{"compound": "KLaTi2O6", "space_group": "I-42m, no. 121", "system": "(100) face, 10.9-Å-thick slab", "method": "LDA", "surface energy [J/m2]": 1.23}
{"compound": "Pb4S2SeTe", "space_group": "C2/m", "system": "(100) surface, 21.1 Å film", "method": "revTPSS", "surface energy [J/m2]": 0.46}
{"compound": "α-cesium perrhenate", "system": "(001) face, 14.7-Å-thick slab", "method": "SevenNet-0 (machine-learned potential)", "surface energy [J/m2]": 0.14}
{"compound": "C54 titanium disilicide", "system": "(100) face, 3.6-Å-thick slab", "method": "optB88-vdW", "remark": "doubtful: it includes the strain energy of another functional's geometry", "surface energy [J/m2]": 1.96}
{"compound": "Hf4PtCd", "space_group": "C2/m, no. 12", "system": "(100) face, 11.5-Å-thick slab", "method": "r2SCAN", "remark": "doubtful: it includes the strain energy of another functional's geometry", "surface energy [J/m2]": 2.68}
{"compound": "MgCdS2", "space_group": "R3m, no. 160", "system": "(11-20) face, 6.1-Å-thick slab", "method": "PET-OMat-S (machine-learned potential)", "surface energy [J/m2]": 0.48}
{"compound": "gamma-triphosphorus pentanitride", "system": "(100) face, 6.5-Å-thick slab", "method": "LDA", "surface energy [J/m2]": 4.02}
{"compound": "CoZnTe2", "space_group": "P-3m1, no. 164", "system": "(10-10) face, 3.6-Å-thick slab", "method": "PBEsol", "surface energy [J/m2]": 0.58}